With transition-state theory on r2SCAN+rVV10, we obtain for Mo/Mo(110), single adatom at a close-packed step with alternating Mo and In edge atoms (remark: this method missed its lab check on barriers; the adatom is metastable, as it's lower once it enters or rearranges the surface; the slab's magnetism may be an artefact; the added element's arrangement is assumed; the prefactor is assumed, and may be tenfold off) a push-out rate per path for descending the step at 25 °C of 15 s⁻¹, a push-out rate per path for descending the step at 100 °C of 2500 s⁻¹, a push-out rate per path for descending the step at 250 °C of 870000 s⁻¹ and a push-out rate per path for descending the step at 400 °C of 2.2e+07 s⁻¹.